Calculated properties

1. gaseous SnCl3(NHMe), name: trichloro(methylamido)tin: G0W0@ωB97X-D3(BJ)//ωB97X-D3(BJ) (remark: not checked against measurements) negative of the energy of occupied level 2 relative to vacuum, counted from the highest, degenerate levels grouped 12.1 eV, negative of the energy of occupied level 3 relative to vacuum, counted from the highest, degenerate levels grouped 12.2 eV, negative of the energy of occupied level 4 relative to vacuum, counted from the highest, degenerate levels grouped 12.4 eV, negative of the energy of occupied level 5 relative to vacuum, counted from the highest, degenerate levels grouped 13.4 eV, negative of the energy of occupied level 6 relative to vacuum, counted from the highest, degenerate levels grouped 13.8 eV, negative of the energy of occupied level 7 relative to vacuum, counted from the highest, degenerate levels grouped 15.0 eV
2. gaseous GaCl3(thf), name: trichloro(tetrahydrofuran)gallium: G0W0@ωB97X-D3(BJ)//ωB97X-D3(BJ) (remark: not checked against measurements) negative of the energy of occupied level 2 relative to vacuum, counted from the highest, degenerate levels grouped 11.4 eV, negative of the energy of occupied level 3 relative to vacuum, counted from the highest, degenerate levels grouped 11.7 eV, negative of the energy of occupied level 4 relative to vacuum, counted from the highest, degenerate levels grouped 12.0 eV, negative of the energy of occupied level 5 relative to vacuum, counted from the highest, degenerate levels grouped 12.8 eV, negative of the energy of occupied level 6 relative to vacuum, counted from the highest, degenerate levels grouped 13.4 eV, negative of the energy of occupied level 7 relative to vacuum, counted from the highest, degenerate levels grouped 13.5 eV
3. gaseous TeH(OEt), name: ethoxohydridotellurium: G0W0@ωB97X-D3(BJ)//ωB97X-D3(BJ) (remark: not checked against measurements) negative of the energy of occupied level 2 relative to vacuum, counted from the highest, degenerate levels grouped 10.5 eV, negative of the energy of occupied level 3 relative to vacuum, counted from the highest, degenerate levels grouped 11.4 eV, negative of the energy of occupied level 4 relative to vacuum, counted from the highest, degenerate levels grouped 12.4 eV, negative of the energy of occupied level 5 relative to vacuum, counted from the highest, degenerate levels grouped 13.5 eV, negative of the energy of occupied level 6 relative to vacuum, counted from the highest, degenerate levels grouped 13.7 eV, negative of the energy of occupied level 7 relative to vacuum, counted from the highest, degenerate levels grouped 14.3 eV
4. gaseous TeCl(SH), name: chloro(sulfanyl)tellurium: G0W0@ωB97X-D3(BJ)//ωB97X-D3(BJ) (remark: not checked against measurements) negative of the energy of occupied level 2 relative to vacuum, counted from the highest, degenerate levels grouped 10.4 eV, negative of the energy of occupied level 3 relative to vacuum, counted from the highest, degenerate levels grouped 11.2 eV, negative of the energy of occupied level 4 relative to vacuum, counted from the highest, degenerate levels grouped 12.2 eV, negative of the energy of occupied level 5 relative to vacuum, counted from the highest, degenerate levels grouped 12.6 eV, negative of the energy of occupied level 6 relative to vacuum, counted from the highest, degenerate levels grouped 13.3 eV, negative of the energy of occupied level 7 relative to vacuum, counted from the highest, degenerate levels grouped 14.8 eV
5. gaseous GaMe(AsH3), name: (arsine)(methyl)gallium: G0W0@ωB97X-D3(BJ)//ωB97X-D3(BJ) (remark: not checked against measurements) negative of the energy of occupied level 2 relative to vacuum, counted from the highest, degenerate levels grouped 10.3 eV, negative of the energy of occupied level 3 relative to vacuum, counted from the highest, degenerate levels grouped 13.1 eV, negative of the energy of occupied level 4 relative to vacuum, counted from the highest, degenerate levels grouped 13.1 eV, negative of the energy of occupied level 5 relative to vacuum, counted from the highest, degenerate levels grouped 13.7 eV, negative of the energy of occupied level 6 relative to vacuum, counted from the highest, degenerate levels grouped 21.1 eV, negative of the energy of occupied level 7 relative to vacuum, counted from the highest, degenerate levels grouped 21.3 eV
6. gaseous AlH3(C2H4), name: (ethylene)trihydridoaluminium: G0W0@ωB97X-D3(BJ)//ωB97X-D3(BJ) (remark: not checked against measurements) negative of the energy of occupied level 2 relative to vacuum, counted from the highest, degenerate levels grouped 11.6 eV, negative of the energy of occupied level 3 relative to vacuum, counted from the highest, degenerate levels grouped 14.2 eV, negative of the energy of occupied level 4 relative to vacuum, counted from the highest, degenerate levels grouped 14.6 eV, negative of the energy of occupied level 5 relative to vacuum, counted from the highest, degenerate levels grouped 16.0 eV, negative of the energy of occupied level 6 relative to vacuum, counted from the highest, degenerate levels grouped 17.5 eV, negative of the energy of occupied level 7 relative to vacuum, counted from the highest, degenerate levels grouped 20.7 eV
7. gaseous Mg(NMe2)2, name: bis(dimethylamido)magnesium: G0W0@ωB97X-D3(BJ)//ωB97X-D3(BJ) (remark: not checked against measurements) negative of the energy of occupied level 2 relative to vacuum, counted from the highest, degenerate levels grouped 10.6 eV, negative of the energy of occupied level 3 relative to vacuum, counted from the highest, degenerate levels grouped 11.2 eV, negative of the energy of occupied level 4 relative to vacuum, counted from the highest, degenerate levels grouped 12.6 eV, negative of the energy of occupied level 5 relative to vacuum, counted from the highest, degenerate levels grouped 13.4 eV, negative of the energy of occupied level 6 relative to vacuum, counted from the highest, degenerate levels grouped 14.6 eV, negative of the energy of occupied level 7 relative to vacuum, counted from the highest, degenerate levels grouped 15.0 eV
8. gaseous SnMeF3, name: trifluoro(methyl)tin: G0W0@ωB97X-D3(BJ)//ωB97X-D3(BJ) (remark: not checked against measurements) negative of the energy of occupied level 2 relative to vacuum, counted from the highest, degenerate levels grouped 14.6 eV, negative of the energy of occupied level 3 relative to vacuum, counted from the highest, degenerate levels grouped 14.9 eV, negative of the energy of occupied level 4 relative to vacuum, counted from the highest, degenerate levels grouped 15.6 eV, negative of the energy of occupied level 5 relative to vacuum, counted from the highest, degenerate levels grouped 16.3 eV, negative of the energy of occupied level 6 relative to vacuum, counted from the highest, degenerate levels grouped 18.4 eV, negative of the energy of occupied level 7 relative to vacuum, counted from the highest, degenerate levels grouped 24.2 eV
9. gaseous SnH2(OH2), name: aquadihydridotin: G0W0@ωB97X-D3(BJ)//ωB97X-D3(BJ) (remark: not checked against measurements) negative of the energy of occupied level 2 relative to vacuum, counted from the highest, degenerate levels grouped 10.4 eV, negative of the energy of occupied level 3 relative to vacuum, counted from the highest, degenerate levels grouped 13.5 eV, negative of the energy of occupied level 4 relative to vacuum, counted from the highest, degenerate levels grouped 15.7 eV, negative of the energy of occupied level 5 relative to vacuum, counted from the highest, degenerate levels grouped 16.6 eV, negative of the energy of occupied level 6 relative to vacuum, counted from the highest, degenerate levels grouped 20.3 eV, negative of the energy of occupied level 7 relative to vacuum, counted from the highest, degenerate levels grouped 34.0 eV
10. gaseous ZnMe2(NH3), name: amminedimethylzinc: G0W0@ωB97X-D3(BJ)//ωB97X-D3(BJ) (remark: not checked against measurements) negative of the energy of occupied level 2 relative to vacuum, counted from the highest, degenerate levels grouped 9.7 eV, negative of the energy of occupied level 3 relative to vacuum, counted from the highest, degenerate levels grouped 12.6 eV, negative of the energy of occupied level 4 relative to vacuum, counted from the highest, degenerate levels grouped 12.7 eV, negative of the energy of occupied level 5 relative to vacuum, counted from the highest, degenerate levels grouped 13.0 eV, negative of the energy of occupied level 6 relative to vacuum, counted from the highest, degenerate levels grouped 13.2 eV, negative of the energy of occupied level 7 relative to vacuum, counted from the highest, degenerate levels grouped 15.5 eV
11. gaseous Sb(NCO)3, name: tris(isocyanato)antimony: G0W0@ωB97X-D3(BJ)//ωB97X-D3(BJ) (remark: not checked against measurements) negative of the energy of occupied level 2 relative to vacuum, counted from the highest, degenerate levels grouped 11.4 eV, negative of the energy of occupied level 3 relative to vacuum, counted from the highest, degenerate levels grouped 11.8 eV, negative of the energy of occupied level 4 relative to vacuum, counted from the highest, degenerate levels grouped 12.3 eV, negative of the energy of occupied level 5 relative to vacuum, counted from the highest, degenerate levels grouped 13.2 eV, negative of the energy of occupied level 6 relative to vacuum, counted from the highest, degenerate levels grouped 16.1 eV, negative of the energy of occupied level 7 relative to vacuum, counted from the highest, degenerate levels grouped 16.4 eV
12. gaseous AlCl3(CO), name: carbonyltrichloroaluminium: G0W0@ωB97X-D3(BJ)//ωB97X-D3(BJ) (remark: not checked against measurements) negative of the energy of occupied level 2 relative to vacuum, counted from the highest, degenerate levels grouped 12.3 eV, negative of the energy of occupied level 3 relative to vacuum, counted from the highest, degenerate levels grouped 13.7 eV, negative of the energy of occupied level 4 relative to vacuum, counted from the highest, degenerate levels grouped 14.9 eV, negative of the energy of occupied level 5 relative to vacuum, counted from the highest, degenerate levels grouped 18.0 eV, negative of the energy of occupied level 6 relative to vacuum, counted from the highest, degenerate levels grouped 18.8 eV, negative of the energy of occupied level 7 relative to vacuum, counted from the highest, degenerate levels grouped 21.6 eV
13. gaseous MgCp2(OH2), name: aquabis(cyclopentadienyl)magnesium: G0W0@ωB97X-D3(BJ)//ωB97X-D3(BJ) (remark: not checked against measurements) negative of the energy of occupied level 2 relative to vacuum, counted from the highest, degenerate levels grouped 7.9 eV, negative of the energy of occupied level 3 relative to vacuum, counted from the highest, degenerate levels grouped 8.5 eV, negative of the energy of occupied level 4 relative to vacuum, counted from the highest, degenerate levels grouped 12.6 eV, negative of the energy of occupied level 5 relative to vacuum, counted from the highest, degenerate levels grouped 12.8 eV, negative of the energy of occupied level 6 relative to vacuum, counted from the highest, degenerate levels grouped 13.2 eV, negative of the energy of occupied level 7 relative to vacuum, counted from the highest, degenerate levels grouped 13.4 eV
14. gaseous Ga(iPr), name: isopropylgallium: G0W0@ωB97X-D3(BJ)//ωB97X-D3(BJ) (remark: not checked against measurements) negative of the energy of occupied level 2 relative to vacuum, counted from the highest, degenerate levels grouped 11.9 eV, negative of the energy of occupied level 3 relative to vacuum, counted from the highest, degenerate levels grouped 12.0 eV, negative of the energy of occupied level 4 relative to vacuum, counted from the highest, degenerate levels grouped 13.6 eV, negative of the energy of occupied level 5 relative to vacuum, counted from the highest, degenerate levels grouped 14.0 eV, negative of the energy of occupied level 6 relative to vacuum, counted from the highest, degenerate levels grouped 15.1 eV, negative of the energy of occupied level 7 relative to vacuum, counted from the highest, degenerate levels grouped 15.4 eV
15. gaseous AlMe2(NH2), name: amidodimethylaluminium: G0W0@ωB97X-D3(BJ)//ωB97X-D3(BJ) (remark: not checked against measurements) negative of the energy of occupied level 2 relative to vacuum, counted from the highest, degenerate levels grouped 10.1 eV, negative of the energy of occupied level 3 relative to vacuum, counted from the highest, degenerate levels grouped 11.5 eV, negative of the energy of occupied level 4 relative to vacuum, counted from the highest, degenerate levels grouped 13.7 eV, negative of the energy of occupied level 5 relative to vacuum, counted from the highest, degenerate levels grouped 13.9 eV, negative of the energy of occupied level 6 relative to vacuum, counted from the highest, degenerate levels grouped 14.7 eV, negative of the energy of occupied level 7 relative to vacuum, counted from the highest, degenerate levels grouped 16.2 eV